Calculated properties

Task: estimate the r²SCAN+rVV10, harmonic result for MgCdSi2As4 (I-4, No. 82).
Answer: lowest zone-center optical phonon frequency from r2SCAN (imaginary modes shown as negative) 63 1/cm, max. phonon frequency at q = 0 (r2SCAN, without NAC) 394 1/cm, lowest r2SCAN phonon frequency at zone-boundary points q = G/2 (negative if imaginary) 49 1/cm, r2SCAN imaginary soft-mode frequency (most negative value, 0 if none) 0 1/cm, phonon cutoff frequency from r2SCAN 420 1/cm and mean vibrational frequency from the r²SCAN functional 214 1/cm